Simulation summary

hexagonal ordered W0.5Mo0.5Se2 (No. 187), native molybdenum interstitial, optimal growth conditions for forming the defect by r²SCAN+rVV10 with HSE06 band edges (remark: further charges may be stable) => E_form at the VBM (q = +3) 2.57 eV, E_form at the VBM (q = +2) 3.04 eV, E_form at the VBM (q = +1) 3.54 eV, E_form at the VBM (q = 0) 4.67 eV
α-Al2O3 (No. 167), substitutional lanthanum impurity at the aluminum site by DFT-HSE06 => spin magnetic moment in the +2 charge state 2 Bohr magnetons, spin magnetic moment in the +1 charge state 1 Bohr magnetons, spin magnetic moment in the 0 charge state 0 Bohr magnetons